| Formula | Symmetry | System | Theory | Remark | Result |
|---|---|---|---|---|---|
| disodium phosphate (Na2HPO4) | P21, no. 4 | -1% uniaxial deformation along [010] | PET-OMat-S (machine-learned potential) | - | volume 11.9 A^3/atom |
| MnCrC2O6 | R-3, no. 148 | - | PBE | - | mean density of states in a window of roughly ±0.2 eV centred on EF 0.340 states/eV per atom; spin polarization ratio near the Fermi energy -100 %; largest on-site spin moment 4.458 μ_B |
| ScNbSe6 | - | 2D sheet, cell parameters taken from LuNbSe6 | PBE | - | mean density of states in a window of roughly ±0.2 eV centred on EF 0.338 states/eV per atom |
| scandium tantalate (ScTaO4) | C2/c, no. 15 | - | HSE06+D3(BJ) | - | calculated VBM–CBM gap 5.39 eV |
| ZnGa2Se4 | I-4 | on the lattice of CdGa2Se4 | PBE | - | direction-averaged hole mass mh (harmonic mean) 0.351 m_0 |
| Ni2In-type Cu2In | - | - | optB88-vdW | - | calculated VBM–CBM gap 0.00 eV |
| hexagonal-diamond Ge | P63/mmc | +3.6% biaxial strain in the (0001) plane | LAK | - | frequency of the lowest Γ-point optical mode (negative values denote imaginary frequencies) 61.62 cm^-1 |
| InAlSe3 | C2/m | +4.5% uniaxial strain along [100] | PBE | doubtful: so small a gap may close between the k-points | calculated VBM–CBM gap 0.08 eV |